Simulation summary

| formula | theory | remark | C-Si distance in the transition state (breaking bond) [Å] | magnitude of the transition state's imaginary frequency (rigid slab) [cm-1] | net Bader charge on the adsorbate in the transition state [e] | zero-point correction to the forward barrier [eV] |
|---|---|---|---|---|---|---|
| SiF$_{3}$CH$_{3}$* dissociation into CH$_{3}$* and SiF$_{3}$* on Ir(111) | rev-vdW-DF2 | a much lower path may exist; DFT didn't follow the whole path | 2.00 | 106 | -0.07 | -0.04 |
| surface step SiF$_{2}$CH$_{3}$(ads) → CH$_{3}$(ads) + SiF$_{2}$(ads) on CsCl-structured RuSi(110) with mixed Ru/Si termination | rev-vdW-DF2 | - | 2.87 | 39 | 0.04 | -0.03 |